| crystal | space group | system | method | remark | result |
|---|---|---|---|---|---|
| Pd5Au (010) | C2/m, #12 | 16.6 Å thick | optB88-vdW | doubtful: it includes the strain energy of another functional's geometry | surface formation energy 1.85 J/m^2 |
| CaMgGe (001) | Pnma, #62 | 12.4 Å thick | HSE06 hybrid DFT | - | average nearest-neighbour interatomic distance 2.804 Å; separation of the film's two opposite outermost atomic planes 11.27 Å; minimum atomic pair distance r_min 2.664 Å |
| HfTiGe2O8 | Imm2, #44 | neutral vacancy on the Ge sublattice (site 1 of 2), 24-atom cell, chemical potentials of the pure elements | AM05 | doubtful: it includes the strain energy of another functional's geometry | E_f 10.30 eV |
| strontium orthogermanate (Sr2GeO4) | Ama2, #40 | substitutional La impurity at the Sr site (15-fold site), 1 out of 8 | r2SCAN+rVV10 | - | total spin magnetic moment of the cell 1 μ_B; maximum local spin moment 0.168 μ_B |
| Hf2Ti2C3N | R-3m | neutral Ti vacancy, 32-atom cell | r2SCAN meta-GGA | - | average outward displacement of the defect's nearest neighbors 0.106 Å; displacement d_max of the most displaced host atom 0.140 Å |
| Hf4Fe4Ir2Rh2AlIn3 | Fmm2, #42 | - | TPSS | doubtful: it includes the strain energy of another functional's geometry | formation enthalpy -0.51 eV/atom |
| CsCNSe (010) | Pnma, #62 | 12.7 Å thick | EV93 | - | electron affinity χ 1.28 eV |
| Ta4SbS7 | C2/m, #12 | close dopant pair | HSE06+D3(BJ) | doubtful: it includes the strain energy of another functional's geometry | pair interaction energy (negative = attractive) -0.246 eV |
| Ir2Si (010) | Pnma, #62 | 6.0 Å thick | DFT (PBEsol) | - | electronic DOS in a window of about ±0.2 eV centered on the Fermi energy 0.843 states/eV per atom |
| Sc2FeAg (110) | P4/mmm, #123 | 6.6 Å thick | WC | doubtful: it includes the strain energy of another functional's geometry | surface formation energy 1.75 J/m^2 |
| PdIn | Pm-3m, #221 | substitutional Ga impurity at the Pd site, 1 out of 16 | DFT (PBEsol) | - | electronic DOS in a window of about ±0.4 eV centered on the Fermi energy 0.344 states/eV per atom |
| Cd3ZnSeTe3 | Pmm2 | Ga substituting for Cd (next to 1 Se and 3 Te), 1 in 12 | DFT (PBEsol) | doubtful | ΔE_sub 0.81 eV |